Computed values

Q: What does r²SCAN give for In17CrMo3O36 [P1] (remark: the magnetic order is undecided)?
A: The magnetization M is 0.1 μB/atom.

Task: estimate the r2SCAN+U result for LaFeTeO6 [P312].
Answer: magnetization M 0.0 μB/atom

Q: What does r²SCAN give for Ta4Nb2W3 [P-3m1]?
A: The magnetization M is 0.0 μB/atom.

Q: What does r²SCAN give for Cu3Ga [P63/mmc]?
A: The magnetization M is 0.0 μB/atom.